DFT results

DFT-HSE06 run on cubic MgO (Fm-3m), substitutional Tc on the Mg site (TcMg), charge 0, spin 1/2, about D4h symmetry, nucleus: Tc with 6 O at 2.15 to 2.21 Å, part of the defect and with the most spin (remark: not checked against measurements) finished: CQ(⁹⁹Tc) = 45.9 MHz, electric field gradient asymmetry parameter = 0.00
PBEsol on HSE06 geometries run on beta-Ga2O3 (C2/m), Tc on Ga's site, charge +3, spin 1/2, on the Ga site with 4 O at a mean 1.84 Å, about Cs symmetry, nucleus: Tc with 4 O at 1.73 to 1.76 Å, part of the defect and with the most spin (remark: not checked against measurements) finished: CQ(⁹⁹Tc) = -18.8 MHz